DFT results

We ran PBEsol+DMFT on NbOs3 in Pm-3m and found that its largest lasting moment of a d shell in the paramagnet is 0.056 μB, its largest instantaneous moment of a d shell is 1.690 μB and its mass enhancement of the quasiparticles is 1.010.

When Ru4NiAl5 in C2/m is calculated with SevenNet-l3i5 (machine-learned potential), the volume is 13.3 Å³/atom.

We ran rVV10 on C4H4BI3N2 in P-1 and found that its lowest optical phonon at the zone centre (negative if imaginary) is 25.30 cm⁻¹.

When ZnMg5Se4Te2 in P3m1 is calculated with DFT (r2SCAN), the formation energy is -1.19 eV/atom.

We ran DFT (PBEsol) on Pd2NiSn in P4/nmm (remark: without LO-TO splitting) and found that its highest zone-center phonon frequency is 229 cm-1.

We ran DFT (PBEsol) on PtRh5Al6 in Cmmm and found that its density of states within about 0.4 eV of the Fermi level is 0.329 states/eV per atom.

We ran MS-PBEl on SrP in P63/mmc (started as wurtzite) and found that its calculated band gap is 0.00 eV.

We ran DFT (PBEsol) on MgSn4S5 in I4/m and found that its mean electron effective mass is 0.19 m_e.

When LiHfPd2 in Fm-3m is calculated with hybrid DFT (HSE06), the elastic constant C44 is 26.89 GPa and the Poisson's ratio (Hill average) is 0.450.

When KBeP in P63/mmc is calculated with DFT (LDA), the volume is 19.6 Å³/atom.

We ran DFT (r2SCAN) on AgCu2GaTe4 in Amm2 and found that its calculated band gap is 0.00 eV.

We ran rev-vdW-DF2 on WMo3S7Te in Pm (remark: doubtful) and found that its mean electron effective mass is 0.67 m_e.